First-principles data

DFT-PBEsol predicts that CdHg4SeTe4 (#44) (-2% biaxial strain in the (001) plane) has an energy relative to the unstrained cell of 3.380 meV/atom and a mean in-plane stress, positive in tension of -0.826 GPa.
r2SCAN0 gives stannite AZTS (at 4.5 GPa) a calculated band gap of 2.42 eV.